{"formula": "tetragonal P4mm KNbO₃(001) slab between two TiN(001) contacts held at the same potential", "case": "17 cation planes thick, ending in NbO2, rock-salt TiN strained to fit the film, abrupt single-domain model", "xc": "RPBE on r²SCAN+rVV10 geometries", "remark": "the same calculation in HSE06 missed its lab check; the electrode is strained by up to 6.0%; sensitive to the k-mesh; carriers spilled into the film in r2SCAN+rVV10, so barriers and fields reflect a pinned band edge, not the interface", "electron Schottky barrier height with polarization pointing away from the interface [eV]": -0.36, "n-type Schottky barrier with polarisation pointing towards the interface [eV]": -0.39, "hole SBH at the interface on the tail side of the polarization vector [eV]": 2.00, "hole SBH at the interface on the head side of the polarization vector [eV]": 2.03}
{"formula": "parallel-plate capacitor of wurtzite-type AlN(0001) with both Cu(110) plates grounded", "case": "8-cation-plane slab, fcc Cu epitaxially strained to the slab, atomically abrupt contacts, no domain walls", "xc": "PBEsol with a finer k-mesh on r²SCAN+rVV10 geometries", "remark": "the same calculation in HSE06 missed its lab check", "electron Schottky barrier height with polarization pointing away from the interface [eV]": 3.18, "n-type Schottky barrier with polarisation pointing towards the interface [eV]": 2.12, "hole SBH at the interface on the tail side of the polarization vector [eV]": 1.00, "hole SBH at the interface on the head side of the polarization vector [eV]": 2.07}
{"formula": "(0001)-oriented wurtzite Al₀.₆₇Sc₀.₃₃N between short-circuited titanium-terminated TiN(111) electrodes", "case": "8 cation planes thick, ordered alloy with zigzag chains of the rarer cation, at -1% biaxial strain, rock-salt TiN strained to fit the film, abrupt single-domain model", "xc": "PBEsol on r²SCAN+rVV10 geometries", "remark": "the same calculation in HSE06 missed its lab check; the electrode is strained by up to 6.5%", "electron Schottky barrier height with polarization pointing away from the interface [eV]": 0.64, "n-type Schottky barrier with polarisation pointing towards the interface [eV]": 1.65, "hole SBH at the interface on the tail side of the polarization vector [eV]": 2.38, "hole SBH at the interface on the head side of the polarization vector [eV]": 1.37}
{"formula": "parallel-plate capacitor of wurtzite-type Al₀.₆₇Sc₀.₃₃N(0001) with both Pt(111) plates grounded", "case": "thickness 10 cation planes, cation-ordered alloy (zigzag chains of the less abundant cation), fcc-Pt strained in plane to the ferroelectric, atomically sharp interfaces, monodomain", "xc": "RPBE on r²SCAN+rVV10 geometries", "remark": "the same calculation in HSE06 missed its lab check", "electron Schottky barrier height with polarization pointing away from the interface [eV]": 1.67, "n-type Schottky barrier with polarisation pointing towards the interface [eV]": 1.96, "hole SBH at the interface on the tail side of the polarization vector [eV]": 1.32, "hole SBH at the interface on the head side of the polarization vector [eV]": 1.02}
{"formula": "a shorted capacitor of tetragonal (P4mm) BaTiO3 (001) between RuO2-ended SrRuO3(001) electrodes", "case": "17 cation planes thick, ending in BaO, cubic perovskite SrRuO3 strained to fit the film, abrupt single-domain model, with Sr in place of all the outermost cations at its top interface, polarized toward the top interface", "xc": "HSE06 band edges on the r²SCAN+rVV10 line-up", "remark": "this method missed its lab check; sensitive to spin", "electron Schottky barrier height with polarization pointing away from the interface [eV]": 1.47, "n-type Schottky barrier with polarisation pointing towards the interface [eV]": 0.72, "hole SBH at the interface on the tail side of the polarization vector [eV]": 1.84, "hole SBH at the interface on the head side of the polarization vector [eV]": 2.59}
{"formula": "a shorted capacitor of polar (Pca21) Hf0.5Zr0.5O2 (111) between Cu(111) electrodes", "case": "6 cation planes thick, ordered alloy, fcc Cu strained to fit the film, abrupt single-domain model, polarization counted from cubic fluorite", "xc": "PBEsol with a finer k-mesh on r²SCAN+rVV10 geometries", "remark": "the same calculation in HSE06 missed its lab check; the electrode is strained by up to 5.7%", "electron Schottky barrier height with polarization pointing away from the interface [eV]": 1.44, "n-type Schottky barrier with polarisation pointing towards the interface [eV]": 1.32, "hole SBH at the interface on the tail side of the polarization vector [eV]": 2.58, "hole SBH at the interface on the head side of the polarization vector [eV]": 2.71}
{"formula": "parallel-plate capacitor of wurtzite-type Al₀.₇₅Sc₀.₂₅N(0001) with both W(110) plates grounded", "case": "8-cation-plane alloy film, zigzag-chain minority-cation order, W (bcc) strained to match, abrupt contacts, single-domain state", "xc": "PBEsol with a finer k-mesh on r²SCAN+rVV10 geometries", "remark": "the same calculation in HSE06 missed its lab check; the electrode is strained by up to 6.7%", "electron Schottky barrier height with polarization pointing away from the interface [eV]": 1.15, "n-type Schottky barrier with polarisation pointing towards the interface [eV]": 1.94, "hole SBH at the interface on the tail side of the polarization vector [eV]": 2.53, "hole SBH at the interface on the head side of the polarization vector [eV]": 1.74}
{"formula": "a shorted capacitor of wurtzite AlN (0001) between Co-ended CoAl(001) electrodes", "case": "8 cation planes thick, CsCl-type CoAl strained to fit the film, abrupt single-domain model", "xc": "LDA on r²SCAN+rVV10 geometries", "remark": "the same calculation in HSE06 missed its lab check", "electron Schottky barrier height with polarization pointing away from the interface [eV]": 2.75, "n-type Schottky barrier with polarisation pointing towards the interface [eV]": 2.22, "hole SBH at the interface on the tail side of the polarization vector [eV]": 1.56, "hole SBH at the interface on the head side of the polarization vector [eV]": 2.08}
{"formula": "shorted capacitor of polar (Pca21) Hf0.5Zr0.5O2 (001) on W(110) and under Mo(110)", "case": "8 cation planes thick, ordered alloy, bcc W and bcc Mo strained to fit the film, abrupt single-domain model, polarization counted from cubic fluorite, polarized toward the top interface", "xc": "PBEsol with a finer k-mesh on r²SCAN+rVV10 geometries", "remark": "the same calculation in HSE06 missed its lab check", "electron Schottky barrier height with polarization pointing away from the interface [eV]": 1.32, "n-type Schottky barrier with polarisation pointing towards the interface [eV]": 1.20, "hole SBH at the interface on the tail side of the polarization vector [eV]": 2.72, "hole SBH at the interface on the head side of the polarization vector [eV]": 2.84}
{"formula": "slab of Pca2_1 Hf₀.₅Zr₀.₅O₂(111) in contact on both sides with the (111) surface of short-circuited iridium electrodes", "case": "8 cation planes in the ordered alloy film, lattice mismatch taken up by straining the fcc iridium, sharp-interface monodomain model, polarization relative to the cubic fluorite parent", "xc": "RPBE on r²SCAN+rVV10 geometries", "remark": "the same calculation in HSE06 missed its lab check", "electron Schottky barrier height with polarization pointing away from the interface [eV]": 1.94, "n-type Schottky barrier with polarisation pointing towards the interface [eV]": 2.07, "hole SBH at the interface on the tail side of the polarization vector [eV]": 2.19, "hole SBH at the interface on the head side of the polarization vector [eV]": 2.06}
{"formula": "ferroelectric Pca2_1 Hf₀.₅Zr₀.₅O₂(111) film sandwiched between Ru(0001) electrodes under short-circuit conditions", "case": "cation-ordered monodomain film of 6 cation layers, hcp Ru strained to the film lattice, sharp interfaces, P relative to cubic fluorite, top interface with 1/2 excess F per terminal cation, P toward the top electrode", "xc": "RPBE on r²SCAN+rVV10 geometries", "remark": "the same calculation in HSE06 missed its lab check", "electron Schottky barrier height with polarization pointing away from the interface [eV]": 1.68, "n-type Schottky barrier with polarisation pointing towards the interface [eV]": 1.92, "hole SBH at the interface on the tail side of the polarization vector [eV]": 2.50, "hole SBH at the interface on the head side of the polarization vector [eV]": 2.27}
{"formula": "a shorted capacitor of wurtzite AlN (0001) between W(110) electrodes", "case": "10 cation planes thick, bcc W strained to fit the film, abrupt single-domain model", "xc": "r²SCAN+rVV10", "remark": "the same calculation in HSE06 missed its lab check", "electron Schottky barrier height with polarization pointing away from the interface [eV]": 2.10, "n-type Schottky barrier with polarisation pointing towards the interface [eV]": 2.98, "hole SBH at the interface on the tail side of the polarization vector [eV]": 2.85, "hole SBH at the interface on the head side of the polarization vector [eV]": 1.97}
{"formula": "short-circuited Pt/PbTiO₃/Pt heterostructure (tetragonal P4mm film, all layers (001)-oriented)", "case": "13 cation planes thick, ending in TiO2, fcc Pt strained to fit the film, abrupt single-domain model", "xc": "r²SCAN+rVV10", "remark": "the same calculation in HSE06 missed its lab check; a band edge is near the Fermi level in r2SCAN+rVV10, so carriers may spill into the film", "electron Schottky barrier height with polarization pointing away from the interface [eV]": 0.80, "n-type Schottky barrier with polarisation pointing towards the interface [eV]": 0.27, "hole SBH at the interface on the tail side of the polarization vector [eV]": 1.22, "hole SBH at the interface on the head side of the polarization vector [eV]": 1.75}
{"formula": "ferroelectric Pca2_1 Hf₀.₅Zr₀.₅O₂(001) film sandwiched between W(110) electrodes under short-circuit conditions", "case": "8 cation layers thick, ordered alloy under +2% biaxial strain, bcc W strained to match the film, abrupt interfaces, single domain, polarization relative to cubic fluorite", "xc": "TASK on r²SCAN+rVV10 geometries", "remark": "the same calculation in HSE06 missed its lab check", "electron Schottky barrier height with polarization pointing away from the interface [eV]": 1.84, "n-type Schottky barrier with polarisation pointing towards the interface [eV]": 2.24, "hole SBH at the interface on the tail side of the polarization vector [eV]": 3.44, "hole SBH at the interface on the head side of the polarization vector [eV]": 3.05}
{"formula": "shorted capacitor of wurtzite Al0.67Sc0.33N (0001) on Ti-ended TiN(111) and under Al(111)", "case": "8 cation planes thick, ordered alloy with zigzag chains of the rarer cation, rock-salt TiN and fcc Al strained to fit the film, abrupt single-domain model, polarized toward the top interface", "xc": "TASK on r²SCAN+rVV10 geometries", "remark": "the same calculation in HSE06 missed its lab check; the bottom electrode is strained by up to 5.6%", "electron Schottky barrier height with polarization pointing away from the interface [eV]": 0.86, "n-type Schottky barrier with polarisation pointing towards the interface [eV]": 1.50, "hole SBH at the interface on the tail side of the polarization vector [eV]": 3.10, "hole SBH at the interface on the head side of the polarization vector [eV]": 2.46}
{"formula": "orthorhombic (Pca2_1) ZrO₂(001) ferroelectric capacitor with C-terminated TaC(111) electrodes at zero bias", "case": "NaCl-type TaC strained onto a film of 8 cation planes, sharp-interface monodomain model, polarization relative to the cubic CaF₂-type structure", "xc": "r²SCAN+rVV10", "remark": "the same calculation in HSE06 missed its lab check; an electrode reconstructed", "electron Schottky barrier height with polarization pointing away from the interface [eV]": 2.02, "n-type Schottky barrier with polarisation pointing towards the interface [eV]": 2.03, "hole SBH at the interface on the tail side of the polarization vector [eV]": 2.44, "hole SBH at the interface on the head side of the polarization vector [eV]": 2.43}